Computed values

With RPBE//r²SCAN+rVV10, we obtain for the etch step (*CH2)(*O)2SiF + HCl(g) → (*O)2SiClF + *CH3 (HCl breaking the Si-C back bond; CH2 in place of one of the site's O neighbours) on OH-terminated α-cristobalite SiO2(101) (4.9 single silanols/nm²) (cell area 1.63 nm²) (remark: r2SCAN+rVV10 missed its lab check on barriers) an intrinsic barrier from the adsorbed state of 2.40 eV, an ETS − E_separated reactants of 2.24 eV and an Ea,rev of 1.18 eV.
Calculations on the reaction Si-H* + SiH2(NEt2)2 → Si-SiH2(NEt2)* + HNEt2 (ligand exchange on a hydrogen-ended surface) on silicon (111) surface with one Si–H bond per top-layer atom (simulation cell of area 1.15 nm²) with HSE06-D3(BJ)//r²SCAN+rVV10 (remark: not checked against measurements) yield a barrier height ΔE‡ referenced to the adsorbed reactant state of 0.96 eV, a barrier height measured from the separated reactants of 0.24 eV, a reverse barrier from the adsorbed products of 0.68 eV and an effective activation barrier E_eff (maximum height of any state above any preceding state, desorption included) of 0.96 eV.